Q: What does MACE-MPA-0 (machine-learned potential) give for Ta5Cu [Cmmm]?
A: The G_VRH is 41.33 GPa, the Young's modulus E in the Hill approximation is 115.6 GPa, the ν_VRH is 0.398, the v_L (polycrystal) is 3.965 km/s, the v_t (polycrystal) is 1.630 km/s and the Debye temperature derived from elastic moduli is 212.7 K.